With DFT-HSE06, we obtain for ZnIn$_{3}$PTe$_{4}$ in P1 a theoretical band gap of 1.59 eV. Calculations on Cs$_{2}$VI$_{3}$F in Immm (+1% uniaxial strain along [010]) with DFT-r2SCAN yield a lowest optical-branch frequency at the BZ center (negative for an imaginary mode) of 27.17 cm^-1. With SCAN0, we obtain for wurtzite AlN in P63mc a theoretical band gap of 6.74 eV. As measured, AlN (P63mc) has a band gap of 6.2 eV (2H, 300 K). With DFT-HSE06, we obtain for zinc-blende ZnS a theoretical band gap of 3.39 eV. In the lab, it shows a band gap of 3.54 eV (sphalerite, 298 K). Calculations on ordered Sc$_{0.5}$Al$_{0.5}$N in P3m1 with PBE0 yield a theoretical band gap of 5.14 eV. With r2SCAN+D3(BJ)-ATM, we obtain for KInO2 in P63/mmc a theoretical direct band gap of 2.979 eV. With SOGGA, we obtain for ordered Ga$_{0.75}$Al$_{0.25}$Sb in Amm2 (+2.4% uniaxial strain along [001], other dimensions held) (remark: doubtful: the gap is so narrow that the bands may be crossed or inverted) a theoretical band gap of 0.08 eV. Calculations on Mg$_{2}$Cd$_{2}$Hg$_{2}$Te$_{3}$S$_{3}$ in C2 with PET-MAD-S 1.6 (machine-learned potential) yield a cell volume per atom of 29.3 Å³/atom. With DFT-PBEsol, we obtain for W$_{2}$Co$_{3}$Cu in R$\bar{3}$m (remark: without LO-TO splitting) an ω$_{max}$(Γ) of 432 cm^-1. Calculations on GaNbO$_{4}$ in C2/m (+4.5% biaxial strain in the (010) plane) with DFT-r2SCAN yield a lowest optical-branch frequency at the BZ center (negative for an imaginary mode) of 103.0 cm^-1. With DFT (LDA), we obtain for PbGe$_{2}$Te$_{3}$ in Cm (+2% biaxial strain in the (001) plane, other dimensions held) a strain energy E$_{s}$ of 6.186 meV atom⁻¹ and a direction-averaged in-plane stress σ$_{ip}$ (positive for tension) of 1.748 GPa. Calculations on MoB$_{3}$ in R$\bar{3}$m (+2.4% biaxial strain in the (0001) plane) with SCAN yield an electronic DOS in a window of about ±0.2 eV centered on the Fermi energy of 0.111 states/eV per atom.